First-principles data

When FeCoPtNi in Pmmm ((001)-plane biaxial strain: -0.5%) is calculated with PET-OMat-S (machine-learned potential), the volume is 12 Å³/atom.
We ran MACE-MPA-0 (machine-learned potential) on CoPtPdSi3 in P4mm (remark: doubtful: it relaxed to a cell whose proportions differ from the given one's by over 8%) and found that its volume is 13 Å³/atom.